| compound | symmetry | case | measured | theory | remark | result |
|---|---|---|---|---|---|---|
| NiAu₂Zn₃ | P4/mmm | - | - | DFT-HSE06 | without LO-TO splitting | ω_max(Γ) 202 cm^-1 |
| Hg₄Zn₄Se₅S₃ | P1 | - | - | Stillinger-Weber (force field) | - | cell volume per atom 24.2 Å^3/atom |
| Sn₂ZrS₃Te₃ | P3m1 | - | - | rVV10 | without LO-TO splitting | ω_max(Γ) 289 cm^-1 |
| Bi₂Se₃ | R3̄c | - | - | r2SCAN+D4 | - | lowest ω_opt(Γ) (< 0 if imaginary) 30.88 cm^-1 |
| Hg₃ZnS₂Te₂ | Pmm2 | (001)-plane biaxial strain: +2.4% | - | Stillinger-Weber (force field) | without LO-TO splitting | ω_max(Γ) 396 cm^-1 |
| K | Im3̄m | (001)-plane biaxial strain: -2% | unstrained K (Im-3m): plasma energy = 3.9 eV; unstrained K (bcc, Im-3m): plasma energy = 3.72 eV (optical) | DFT-PBEsol | - | density of states within about 0.2 eV of the Fermi energy 0.738 states/eV per atom; mean carrier speed at the Fermi energy 8.281 10⁵ m/s; intraband plasma frequency ω_p (isotropic average) 4.240 eV; in-plane Drude plasma frequency 4.239 eV; intraband plasma frequency ω_p (E ∥ c) 4.243 eV; orientation-averaged ρλ product 21.67 10⁻¹⁶ Ω m² |
| TaCu₂Al | P4mm | - | - | DFT-r2SCAN | - | ρλ figure of merit for basal-plane transport 10.87 10⁻¹⁶ Ω m²; c-axis resistivity scaling figure of merit (ρ_0λ) 12.11 10⁻¹⁶ Ω m² |
| antiperovskite Mn₄N | - | external pressure of 6 GPa | Mn4N (antiperovskite, Pm-3m) at ambient pressure: ordered moment = 3.53 μB (powder, for Mn, 300 K, corner site Mn(I), neutron diffraction) | HSE03 | - | density of states within about 0.2 eV of the Fermi energy 0.630 states/eV per atom; spin polarisation near the Fermi level -83.74 %; max. atomic spin moment m_s 4.171 μB |